First-principles data

[DFT (LDA)] CdHgSSe (I-4m2): E_form = -0.4 eV per atom
[DFT-r2SCAN] Ba3SrTa2O9 (P-3m1): E_form = -3.3 eV per atom
[RPA@r2SCAN] 2H-niobium(IV) selenide (remark: doubtful: a label or description may not fit the structure that was computed): E_form = -0.9 eV per atom
[DFT-r2SCAN] Ru7Ni3 (C2/m) (remark: doubtful: it includes the strain energy of another functional's geometry): E_form = 0.2 eV per atom
[DFT-PBEsol] Fr2Sb3 (Fmmm): E_form = -0.3 eV per atom
[DFT-r2SCAN] BaIrPtO6 (P312): E_form = -1.3 eV per atom
[DFT-PBEsol] Co5Pt2Ni (R3m): E_form = 0.0 eV per atom
[DFT-r2SCAN] Sr2OSe (P4/nmm): E_form = -2.6 eV per atom
[DFT-r2SCAN] ErZrBi (P4/nmm): E_form = -0.6 eV per atom
[TM] LiBiO2 (P21/m) (remark: doubtful: it includes the strain energy of another functional's geometry): E_form = -1.6 eV per atom
[DFT-HSE06] ReOF4 (C2/c) (remark: doubtful: it includes the strain energy of another functional's geometry): E_form = -2.1 eV per atom
[PET-OMAD-S (machine-learned potential)] WTiSi2C4 (P3m1), ordering with P3m1 symmetry, 10% of pairs unlike: E_form = 0.0 eV per atom